## w-AlN, Li–Ti defect pair (Li_Al–Ti_Al), charge 0, spin 1/2, about Cs symmetry, nucleus: Al with 4 N at 1.87 to 1.90 Å, 1.89 Å from the atom with the most spin
DD-PBE0 on HSE06 geometries results
remark: the isotropic part lacks core polarization
isotropic ²⁷Al hyperfine coupling a: -27.0 MHz
axial ²⁷Al hyperfine coupling b (A∥ = a + 2b): 1.16 MHz

## α-Al2O3, C–Mg defect pair (C_Al–Mg_Al), charge +2, spin 1, about C1 symmetry, nucleus: Al with 6 O at 1.79 to 2.01 Å, 3.3 Å from the atom with the most spin
DD-PBE0 on HSE06 geometries results
remark: the isotropic part lacks core polarization
isotropic ²⁷Al hyperfine coupling a: -14.2 MHz
axial ²⁷Al hyperfine coupling b (A∥ = a + 2b): 0.67 MHz